Crystal & Space group & System & measured & Theory & Result \\
\hline
CdZn$_{6}$Se$_{7}$ & R3m & (0001) biaxial strain, ε = -0.75% & - & hybrid DFT (HSE06) & calculated minimum direct band gap 1.899 eV; hole effective mass (harmonic mean over directions) 0.450 m₀; strain energy per atom 1.011 meV per atom; average in-plane normal stress (+ tensile, − compressive) -0.909 GPa \\
rhombohedral Bi$_{2}$Se$_{3}$ & - & uniaxially strained by +3% along [1$\bar{1}$00], zero transverse strain & unstrained Bi2Se3 (rhombohedral, R-3m): band gap = 0.3 eV (single crystal) & r²SCAN+rVV10 & calculated minimum direct band gap 0.642 eV \\
Mg$_{3}$Zn$_{4}$STe$_{6}$ & R3m & - & - & PBEsol+D3(BJ) & calculated minimum direct band gap 1.480 eV \\
BaIn$_{2}$B$_{2}$O$_{7}$ & Cmcm & in the unit cell of BaGa$_{2}$B$_{2}$O$_{7}$ & - & DFT (r2SCAN) & calculated minimum direct band gap 3.538 eV \\
MgPb$_{2}$SnS$_{4}$ & C2/m & - & - & DFT-PBEsol & calculated minimum direct band gap 0.611 eV \\
La$_{2}$Hf$_{2}$O$_{5}$Se$_{2}$ & I4/mmm & (001) biaxial strain, ε = -0.75% & - & hybrid DFT (HSE06) & calculated minimum direct band gap 2.742 eV \\
Y$_{4}$Hf$_{3}$Ge$_{3}$O$_{18}$ & Cm & - & - & AM05 & calculated minimum direct band gap 3.847 eV \\
KCdCl$_{2}$Br & P4/mmm & - & - & hybrid DFT (HSE06) & calculated minimum direct band gap 3.343 eV; VRH shear modulus G 12.92 GPa; isotropic Young's modulus in the Voigt–Reuss–Hill (VRH) scheme 34.04 GPa; elastic stiffness constant C$_{11}$ 58.78 GPa; elastic stiffness constant C$_{12}$ 19.35 GPa; elastic stiffness constant C$_{13}$ 17.81 GPa \\